DFT results

Q: What does DFT (r2SCAN) give for Ti segregant at the N-terminated Ir(111)/WC-type TaN(0001) coincidence interface (preferred site, area per solute 1.02 nm², surface cell ratio 16:13, relative rotation 13.9°, residual TaN strain 2.7% / 2.7%) (remark: an idealized interface, with no sites tried inside the TaN)?
A: The shortest Ti-N distance from the solute is 2.05 Å, the shortest Ti-Ir distance from the solute is 2.63 Å, the Bader charge of the Ti solute is 1.74 e and the Voronoi volume of the Ti solute is 13.5 Å³.